Task: estimate the LDA result for WHfMoReSe₈ (Pmm2).
Answer: net moment 0.00 μB per atom